[N12] ordered Hg0.8Mg0.2Se0.2Te0.8 [R3m] (remark: without LO-TO splitting): maximum zone-center phonon frequency (no LO-TO splitting) = 239 cm⁻¹
[EAM (force field)] WTa2 [P-1] (remark: without LO-TO splitting): maximum zone-center phonon frequency (no LO-TO splitting) = 191 cm⁻¹
[LDA] TiNb2Mo2N5 [P3m1]: calculated E_gap = 0.0 eV
[PBEsol+D3(BJ)] NaLiMgCl4 [P2/m]: me* = 0.41 m0
[rVV10] AsOF [Cc]: average volume per atom = 16 Å3/atom
[r²SCAN] KBiZr2O6 [P4mm]: frequency of the lowest Γ-point optical mode (negative values denote imaginary frequencies) = -40.93 cm⁻¹
[MVS] ZrW3Ge2 [I4mm]: average DOS within approximately ±0.2 eV of the Fermi level = 0.309 states/eV per atom
[HSE06] Fe2Co [C2/m]: average volume per atom = 12 Å3/atom